Computed values

Calculations on the gas-phase dissociative electron attachment e⁻ + SnMe2I2 → SnMe2I⁻ + I with r2SCAN-D4//ωB97X-D3(BJ) (remark: not checked against measurements) yield a reaction threshold energy from thermochemistry at 0 K of 0.39 eV.
With CCSD(T)//ωB97X-D3(BJ), we obtain for the gas-phase DEA reaction IrH2Cl + e⁻ → IrHCl + H⁻ (remark: not checked against measurements) a reaction threshold energy from thermochemistry at 0 K of 2.44 eV.
Calculations on the gas-phase dissociative ionization e⁻ + Ti(OiPr)2 → Ti(OiPr) + OiPr⁺ (rearranged) + 2 e⁻ with ωB97M-V//ωB97X-D3(BJ) (remark: not checked against measurements; a ground state's spin is unsure) yield a reaction threshold energy from thermochemistry at 0 K of 10.52 eV.
Calculations on the ZnCl(CO)⁻ + Cl dissociation channel of electron attachment to an isolated ZnCl2(CO) molecule with CCSD(T)//ωB97X-D3(BJ) (remark: not checked against measurements) yield a reaction threshold energy from thermochemistry at 0 K of 2.41 eV.
Calculations on the gas-phase dissociative ionization e⁻ + AlMe2(OiPr) → AlMe(OiPr)⁺ + CH3 + 2 e⁻ with PBE0-D3(BJ)//ωB97X-D3(BJ) (remark: not checked against measurements) yield a reaction threshold energy from thermochemistry at 0 K of 9.72 eV.
With CCSD(T)//ωB97X-D3(BJ), we obtain for the reaction Sn(NH2)4(g) + e⁻ → Sn(NH2)3(g) + NH2⁻(g) (remark: not checked against measurements) a reaction threshold energy from thermochemistry at 0 K of 2.49 eV.
With PBE0-D3(BJ)//ωB97X-D3(BJ), we obtain for the gas-phase dissociative electron attachment e⁻ + nPrOH → CH2CH2OH + CH3⁻ (parent molecule: 1-propanol) (remark: not checked against measurements) a reaction threshold energy from thermochemistry at 0 K of 3.76 eV.
With PBE0-D3(BJ)//ωB97X-D3(BJ), we obtain for the gas-phase dissociative ionization e⁻ + SnMe(OMe) → Sn(OMe)⁺ + CH3 + 2 e⁻ (remark: not checked against measurements) a reaction threshold energy from thermochemistry at 0 K of 8.87 eV.
Calculations on the gas-phase dissociative electron attachment e⁻ + VOCl → VO + Cl⁻ with CCSD(T)//ωB97X-D3(BJ) (remark: not checked against measurements; some of this molecule's thresholds have a large triples correction) yield a reaction threshold energy from thermochemistry at 0 K of 0.93 eV.
With CCSD(T)//ωB97X-D3(BJ), we obtain for the gas-phase dissociative ionization e⁻ + tBu → Me2C=CH2⁺ + H + 2 e⁻ (parent molecule: tert-butyl radical) (remark: not checked against measurements) a reaction threshold energy from thermochemistry at 0 K of 10.66 eV.
With ωB97M-V//ωB97X-D3(BJ), we obtain for the gas-phase dissociative electron attachment e⁻ + Si(NH2)(OMe) → Si(OMe)⁻ + NH2 (remark: not checked against measurements) a reaction threshold energy from thermochemistry at 0 K of 4.16 eV.
Calculations on the electron-impact fragmentation of Ta(OH)3 gas into the positive ion Ta(OH)2⁺ and the negative ion OH⁻ with PBE0-D3(BJ)//ωB97X-D3(BJ) (remark: not checked against measurements; a ground state's spin is unsure) yield a reaction threshold energy from thermochemistry at 0 K of 10.45 eV.
Calculations on the appearance of H⁺ from gaseous VH3 under electron impact (co-products: VH2 + 2 e⁻) with ωB97M-V//ωB97X-D3(BJ) (remark: not checked against measurements) yield a reaction threshold energy from thermochemistry at 0 K of 15.65 eV.
Calculations on electron-impact ion-pair formation from gas-phase SbH2Cl giving SbHCl⁺ and H⁻ with B2GP-PLYP-D3(BJ)//ωB97X-D3(BJ) (remark: not checked against measurements) yield a reaction threshold energy from thermochemistry at 0 K of 10.53 eV.
Calculations on the gas-phase ion-pair formation e⁻ + BH2(NMe2) → BH2⁺ + NMe2⁻ + e⁻ with CCSD(T)//ωB97X-D3(BJ) (remark: not checked against measurements) yield a reaction threshold energy from thermochemistry at 0 K of 13.38 eV.
With B2GP-PLYP-D3(BJ)//ωB97X-D3(BJ), we obtain for the gas-phase ion-pair formation e⁻ + ScCl3(SMe2) → ScCl3⁻ + Me2S⁺ + e⁻ (remark: not checked against measurements) a reaction threshold energy from thermochemistry at 0 K of 8.20 eV.
With CCSD(T)//ωB97X-D3(BJ), we obtain for the gas-phase dissociative electron attachment e⁻ + CF4 → CF3 + F⁻ (remark: not checked against measurements) a reaction threshold energy from thermochemistry at 0 K of 2.22 eV.
With ωB97M-V//ωB97X-D3(BJ), we obtain for the gas-phase dissociative electron attachment e⁻ + TeH(SiMe3) → TeH⁻ + SiMe3 (remark: not checked against measurements) a reaction threshold energy from thermochemistry at 0 K of 0.97 eV.
With r2SCAN-D4//ωB97X-D3(BJ), we obtain for the gas-phase dissociative ionization e⁻ + Ti(C5Me5)(OMe)3 → Ti(OMe)3⁺ + C5Me5 + 2 e⁻ (remark: not checked against measurements) a reaction threshold energy from thermochemistry at 0 K of 9.37 eV.
With PBE0-D3(BJ)//ωB97X-D3(BJ), we obtain for the gas-phase dissociative electron attachment e⁻ + Si(nBu)Cl2 → SiCl2 + nBu⁻ (remark: not checked against measurements) a reaction threshold energy from thermochemistry at 0 K of 2.21 eV.
With ωB97M-V//ωB97X-D3(BJ), we obtain for the gas-phase dissociative ionization e⁻ + SrMe2 → SrMe + CH3⁺ + 2 e⁻ (remark: not checked against measurements) a reaction threshold energy from thermochemistry at 0 K of 11.84 eV.
Calculations on the gas-phase dissociative ionization e⁻ + Ta(NtBu)(NEt2)2 → Ta(NEt2)2 + NtBu⁺ (rearranged) + 2 e⁻ with PBE0-D3(BJ)//ωB97X-D3(BJ) (remark: not checked against measurements) yield a reaction threshold energy from thermochemistry at 0 K of 11.80 eV.
With ωB97M-V//ωB97X-D3(BJ), we obtain for the gas-phase dissociative ionization e⁻ + GaH(OMe)2 → Ga(OMe)2⁺ + H + 2 e⁻ (remark: not checked against measurements) a reaction threshold energy from thermochemistry at 0 K of 10.79 eV.
Calculations on the gas-phase dissociative electron attachment e⁻ + MoOCl(OH) → MoOCl + OH⁻ with CCSD(T)//ωB97X-D3(BJ) (remark: not checked against measurements; some of this molecule's thresholds have a large triples correction) yield a reaction threshold energy from thermochemistry at 0 K of 2.77 eV.
With r2SCAN-D4//ωB97X-D3(BJ), we obtain for the gas-phase DEA reaction MoHF3 + e⁻ → MoF3 + H⁻ (remark: not checked against measurements) a reaction threshold energy from thermochemistry at 0 K of 1.85 eV.
With PBE0-D3(BJ)//ωB97X-D3(BJ), we obtain for the gas-phase dissociative ionization e⁻ + Zr(NH2)2(NMe2) → Zr(NH2)2 + NMe2⁺ + 2 e⁻ (remark: not checked against measurements; a ground state's spin is unsure; the ion is taken intact, though it has a lower isomer) a reaction threshold energy from thermochemistry at 0 K of 12.63 eV.
With PBE0-D3(BJ)//ωB97X-D3(BJ), we obtain for the gas-phase dissociative ionization e⁻ + BMe2(SMe) → BMe2 + SMe⁺ + 2 e⁻ (remark: not checked against measurements) a reaction threshold energy from thermochemistry at 0 K of 13.57 eV.
With CCSD(T)//ωB97X-D3(BJ), we obtain for the gas-phase dissociative ionization e⁻ + iPr-fmd → (CH3)2CHNCH⁺ + NiPr + 2 e⁻ (parent molecule: the neutral radical of the N,N'-diisopropylformamidinato ligand) (remark: not checked against measurements) a reaction threshold energy from thermochemistry at 0 K of 9.63 eV.
Calculations on the MnCl⁻ + CO channel of dissociative attachment to MnCl(CO) in the gas phase with CCSD(T)//ωB97X-D3(BJ) (remark: not checked against measurements; spin-contaminated) yield a reaction threshold energy from thermochemistry at 0 K of -1.03 eV.
Calculations on the electron-impact fragmentation of Ga(OH)2 gas into the positive ion Ga(OH)⁺ and the negative ion OH⁻ with CCSD(T)//ωB97X-D3(BJ) (remark: not checked against measurements) yield a reaction threshold energy from thermochemistry at 0 K of 10.04 eV.
Calculations on the gas-phase dissociative ionization e⁻ + SiMe(OEt)2 → Si(OEt)2 + CH3⁺ + 2 e⁻ with ωB97M-V//ωB97X-D3(BJ) (remark: not checked against measurements) yield a reaction threshold energy from thermochemistry at 0 K of 11.31 eV.
Calculations on the gas-phase ion-pair formation e⁻ + Hf(EtCp)(NMe2) → Hf(NMe2)⁺ + EtCp⁻ + e⁻ with ωB97M-V//ωB97X-D3(BJ) (remark: not checked against measurements; spin-contaminated) yield a reaction threshold energy from thermochemistry at 0 K of 8.39 eV.